At the DFT-PBEsol level, LiNbO3 (P21/c) (-1.5% uniaxial strain along [010]) shows a strain energy of 0.924 meV/atom and a stress along the uniaxial loading direction (positive for tension) of -1.532 GPa.
According to DFT-PBE, orthorhombic calcium chloride (Pnnm) (+2.4% (010) biaxial strain) has a strain energy of 2.301 meV/atom and a mean in-plane stress σ$_∥$ (positive = tensile) of 0.674 GPa.
According to MACE-MPA-0 (machine-learned potential), a free-standing 2D crystal of ReMoS$_4$ (+3% in-plane biaxial strain) has a strain energy of 31.76 meV/atom and an avg. in-plane σ$_{2D}$ (tension > 0) of 5.187 N/m.
According to PET-MAD-S 1.6 (machine-learned potential), Pb3Sn2S2Se3 (R-3m) (+2% biaxial strain in the (10-10) plane) has a strain energy of 5.027 meV/atom and a mean in-plane stress σ$_∥$ (positive = tensile) of 1.426 GPa.